With r2SCAN with HSE06's shift, we obtain for amorphous As50Te30Sb11Sn9 (remark: a learned potential made the glass; this method failed a lab check: Tauc gap, between like materials) a computed Tauc gap of 0.444 eV.